DFT-r2SCAN predicts that Ca2Cu2Ag in C2/c has an optical reflectivity R at 450 nm of 55 %, an optical reflectivity R at 550 nm of 69 %, an optical reflectivity R at 633 nm of 70 % and an optical reflectivity R at 650 nm of 70 %.
DFT-r2SCAN gives CoRuGa2 in P4/mmm a cobalt 3d density of states at the Fermi energy per eV per cobalt atom of 0.49, a ruthenium 4d density of states at the Fermi energy per eV per ruthenium atom of 0.88, a gallium 4s density of states at the Fermi energy per eV per gallium atom of 0.009 and a gallium 4p density of states at the Fermi energy per eV per gallium atom of 0.12.
DFT-r2SCAN predicts that TiTaGeC in P63mc has a B0 of 192 GPa.
DFT-HSE06 gives K2InNpBr8 in P2/m a computed Eg^dir of 2.22 eV.
DFT-HSE06 predicts that RaDyAgS3 in C2/m (remark: 4f levels left out) has a computed Eg^dir of 2.02 eV, a computed Eg (with SOC) of 1.95 eV and a computed Eg^dir (with SOC) of 2.00 eV.
DFT-r2SCAN gives Rh2CuAl3 in Cmmm an electronic DOS at the Fermi energy of 0.39 per eV per atom.
r2SCAN+U gives LiZnFeF6 in P321 a dNN(Fe–F) of 1.93 Å, a dNN(Li–F) of 1.98 Å and a dNN(Zn–F) of 2.00 Å.
r2SCAN+rVV10 predicts that BiScS2 in P3m1 has a n(Bi 6s) per atom summed over filled states of 1.9, an EF-referenced center of mass of the occupied Bi 6s partial DOS of -10.97 eV, a n(Bi 6p) per atom summed over filled states of 2.7, an EF-referenced center of mass of the occupied Bi 6p partial DOS of -2.98 eV, a n(Sc 3d) per atom summed over filled states of 1.6 and a n(S 3p) per atom summed over filled states of 4.8.
r2SCAN shifted to the HSE06 gap predicts that Ca5V3O12F in P-1 has a refractive index at 589 nm in a direction 29° from the a axis of 1.93, a refractive index for 589 nm light polarised at an angle of 33° to the b-axis of 1.94 and a refractive index at 25° from [001] at a wavelength of 589 nm of 1.95.
DFT-r2SCAN gives CaZrCo4P4 in P4/mmm a B0 of 148 GPa.
DFT-r2SCAN predicts that MgAgAu4Zn2 in R-3m has a silver 4d density of states at the Fermi energy per eV per silver atom of 0.056, a gold 5d density of states at the Fermi energy per eV per gold atom of 0.055 and a zinc 3d density of states at the Fermi energy per eV per zinc atom of 0.005.
DFT-r2SCAN predicts that Ca3Pd2As4 in C2/m has a 400–700 nm absorption cross section per volume of a sphere in water in the small-particle limit of 12 μm²/μm³ and a 700–1350 nm absorption cross section per volume of a sphere in water in the small-particle limit of 6.4 μm²/μm³.
DFT-r2SCAN predicts that EuHf(PO4)2 in C2/m has a magnetic moment per atom of 0.58 Bohr magnetons per atom.
DFT-r2SCAN predicts that TlSc2F7 in Cmmm has an electron effective mass of 2.70 m0.
DFT-HSE06 gives C4H4CdN6S4 in C2/c a computed bandgap energy of 3.63 eV.
r2SCAN+rVV10 gives CsAl(NH2)4 in P4/n an average Bader volume per Cs atom of 34.3 Å3, an average Bader volume per Al atom of 3.8 Å3, an average Bader volume per N atom of 18.6 Å3 and an average Bader volume per H atom of 3.7 Å3.